Computed values

r2SCAN meta-GGA predicts that the (10-10) surface of CoPt2 (space group P-62m) (6.3 Å film) has a net magnetic moment μ of 0.99 μ_B/atom.
HSE06 hybrid DFT predicts that the (010) surface of Ni3Cu (space group C2/m) (7.4 Å film) (remark: doubtful: the run may have ended in a false, metastable or unconverged electronic or spin state) has a net magnetic moment μ of 0.74 μ_B/atom.